Formula & Symmetry & Case & Theory & Remark & Result \\
\hline
monoclinic C4H2N4S4 & #15 & - & DFT-LDA & - & hole mass (harmonic mean over directions) 3.013 m_e \\
monoclinic SrMg2NiF8 & #10 & - & SOGGA & doubtful: it includes the strain energy of another functional's geometry & formation energy -3.0 eV per atom \\
Ti4Ru2NiAl9 & P4mm & +2% uniaxial strain along [001] & HISS & - & volume 15 Å³ per atom \\
hexagonal iron disilicide (FeSi2) & #191 & - & HSE06 hybrid DFT & - & largest spin moment on one atom 3.058 μB \\
tetragonal GdNiSi & #109 & - & HISS & - & net magnetic moment 2.4 μB per atom \\
tetragonal MnFe2Pt2Ni5 & #123 & uniaxial strain ∥ [100]: -0.5% & DFT (PBEsol) & - & lattice constant c 17.61 Å; density 11.93 g/cm³; mean distance to the nearest neighbour 2.503 Å; shortest distance from Fe to its first shell of neighbours 2.474 Å; longest distance from Fe to its first shell of neighbours 2.598 Å; mean transverse strain 0.146 % \\
tetragonal CaFeIrGe2 & #119 & under biaxial strain of +1.5% in the (100) plane & MACE-MPA-0 (machine-learned potential) & - & volume 18 Å³ per atom \\
ZrTi3Te8 & R-3m & - & HSE06+D3(BJ) & - & formation energy -0.8 eV per atom \\
tetragonal ScGa2Al2 & #139 & - & SevenNet-l3i5 (machine-learned potential) & - & lowest optical phonon at the zone centre (negative if imaginary) 74.49 cm⁻¹ \\
RaCr2Bi2 & I4/mmm & - & HSE06 hybrid DFT & - & density of states within about 0.2 eV of the Fermi level 0.333 states/eV per atom; largest spin moment on one atom 3.949 μB \\
WPtNi2Al4 & R3m & +1.5% uniaxial strain along [11-20] & EAM (force field) & - & energy relative to the unstrained cell -10.86 meV/atom; uniaxial stress, positive in tension -3.723 GPa \\
rhombohedral Si3Ge5 & #160 & under biaxial strain of +3% in the (0001) plane, other dimensions fixed & DFT (PBEsol) & doubtful: the gap is so narrow that the bands may be crossed or inverted & theoretical band gap 0.1 eV \\